[SevenNet-l3i5 (machine-learned potential)] Ba2BiNbO6 in Pmm2: softest optical mode frequency at q = 0 (negative if unstable) = -150.8 cm⁻¹
[PET-MAD-S 1.6+D3(BJ) (machine-learned potential)] BaCaTi2O6 in P4/mmm: softest optical mode frequency at q = 0 (negative if unstable) = -124.9 cm⁻¹